Calculated properties

* Al2Ga3P2Sb3 [R3m, #160], +4.5% shear strain between [11-20] and [1-100]: r2SCAN calculated minimum direct energy gap 0.307 eV
* CsYRuH6 [F-43m]: PBE0 calculated minimum direct energy gap 3.757 eV
* CsZnAs [P-6m2]: HSE06 calculated minimum direct energy gap 1.126 eV, direction-averaged hole mass m_h (harmonic mean) 0.201 m0, G_VRH 21.69 GPa, isotropic Young's modulus in the Voigt–Reuss–Hill (VRH) scheme 53.89 GPa, elastic stiffness c11 88.05 GPa, elastic stiffness c12 27.25 GPa
* CaIn2O6Ti [R3, #146]: PBEsol calculated minimum direct energy gap 2.773 eV
* H2PdSr [R-3m, #166]: r2SCAN calculated minimum direct energy gap 0.995 eV
* ZnAl2Se4 (zinc aluminum selenide) [I-42m, #121], -2% biaxial strain in the (110) plane: MN15-L calculated minimum direct energy gap 2.581 eV [experimental value: unstrained ZnAl2Se4 (I-4): band gap = 3.5 eV (single crystal, 298 K)]
* CdMgTe5Zn3 [R3m, #160]: HSE06 calculated minimum direct energy gap 1.982 eV
* BeSeTe4Zn4 [Imm2, #44], -0.75% biaxial strain in the (001) plane: HSE06 calculated minimum direct energy gap 2.347 eV
* As4BeSi2Zn [I-42m, #121]: MS0 calculated minimum direct energy gap 1.152 eV
* Cd3Pb2STe4 [R3m, #160]: vdW-DF-cx calculated minimum direct energy gap 0.566 eV
* KPSr [F-43m, #216]: GW (G0W0 from HSE06) calculated minimum direct energy gap 2.782 eV
* HgS4SeZn4 [R3m, #160]: SCAN calculated minimum direct energy gap 0.544 eV
* AgCuFr2Te4Ti [C222, #21]: HSE06 calculated minimum direct energy gap 2.149 eV
* PtSSe5Sn2 [P3m1, #156], at 2 GPa: HSE06 calculated minimum direct energy gap 1.549 eV
* Br4K2NaRb [P2/m, #10]: QSGW calculated minimum direct energy gap 7.708 eV
* Cu4TiTe4 [I-42m]: PBEsol calculated minimum direct energy gap 1.167 eV